Q: What does SCAN+rVV10 give for KNa2P in Fm-3m?
A: The mean electron mass is 0.17 electron masses.

Q: What does r2SCAN give for CsRhS2 in C2/m (remark: doubtful)?
A: The mean electron mass is 0.42 electron masses.